Calculated properties

When half-Heusler LiCaAs is calculated with r2SCAN+rVV10, the density is 2.78 g/cm³, the energy above competing phases is 106 meV/atom and the cohesive energy is 3.43 eV/atom.
When BaAuSn (P-6m2) is calculated with DFT (r2SCAN), the density is 7.96 g/cm³, the cohesive energy is 3.69 eV/atom and the states at Fermi level is 0.67 per eV per atom.